Computed values

We ran r2SCAN + T-matrix and Boltzmann transport on O_i in β-Si3N4 (charge -2, no free-carrier scattering, 1e20 defects/cm³, averaged over directions) (remark: this method missed its lab check on dopants that give free carriers; the defect's scattering is probably a little low; this method makes the pure crystal's conductivity far too high) and found that its defect-induced thermal resistivity at 300 K is 3.9 m K/kW.